{"compound": "glassy InGaZnO4", "system": "In atom (bonded to 6 O; 3.26 Å from the defect) at interstitial H (charge -1; as a hydroxyl; nearest metals Ga at 2.3 Å, In at 2.8 Å, In at 2.9 Å, In at 3.2 Å and In at 3.3 Å)", "method": "LAK on r²SCAN geometries", "remark": "such values missed their lab check, which had only other elements; a learned potential made the glass; it may ionize in a larger cell; metals trap two of the electrons, and in HSE06 such forms are almost never as stable as charge +1", "¹¹⁵In C_Q [MHz]": -141}